First-principles data

monoclinic Cd3Pb4S5Te2 (Cm) / r²SCAN+rVV10 / formation energy from the elements -0.63 eV/atom
tetragonal CaNi4Sb2 (P42/mnm), (100) surface, 11.3 Å thick film / DFT (LDA) / WF 3.90 eV
Pd5AuAl6 (P2/m), (001) surface, 6.5 Å film / hybrid DFT (HSE06) / WF 4.75 eV
orthorhombic Ge7Se7SnTe (Pmm2), neutral Se vacancy (V_Se) (site 1 of 5), 32-atom supercell, referenced to the pure elements / PET-OMAD-S (machine-learned potential) (remark: doubtful: the cell's symmetry or starting geometry may have kept it from a lower structure) / defect formation enthalpy ΔHf 2.43 eV
monoclinic CsH5K4 (C2/m) / hybrid DFT (HSE06) / shortest interatomic contact 2.763 Å
monoclinic Cl2Ni3O10Se4 (C2/m), Ga-for-Se substitution (Ga_Se), site fraction 1/8 / hybrid DFT (HSE06) (remark: not the ground state) / substitutional energy -0.12 eV
monoclinic Ca3Cu4Si2 (C2/m), (010) surface, 8.0 Å thick film / DFT (r2SCAN) / mean nearest-neighbour (NN) spacing 2.509 Å / slab thickness d between the centres of the outermost atoms 6.364 Å / shortest interatomic contact 2.263 Å
Ga3AlP4 (I-42m) / hybrid DFT (HSE06) / calculated largest energy gap near the Fermi level 2.296 eV / calculated E_LUMO − E_HOMO 2.296 eV